Crystal; Symmetry; Case; Theory; Remark; Result
GaN; -; Sb atom occupying a Ga lattice site (Sb_{Ga}), defect charge +1, spin moment 1 μB, n_def = 1×10²⁰ cm⁻³, scattering by free carriers excluded, direction-averaged; r2SCAN + T-matrix and Boltzmann transport; "this method missed its lab check on dopants that give free carriers; leaves out scattering by the defect's spin or reorientation"; phonon thermal conductivity at room temperature with the defect's mass mismatch but unchanged force constants 163 W/(m·K)
ordered Hf₀.₅Zr₀.₅O₂; Pc, #7; Y–Ta complex (Y_{Hf}–Ta_{Hf}), polar orthorhombic phase, Hf and Zr in alternate (001) planes, charge +1, spin 1/2, about C1 symmetry, nucleus: Hf with 7 O at 2.03 to 2.22 Å, 2.21 Å from the atom with the most spin; DD-PBE0 on HSE06 geometries; a lower, rearranged state exists; N↑ − N↓ in the atom's Voronoi cell -0.017 electrons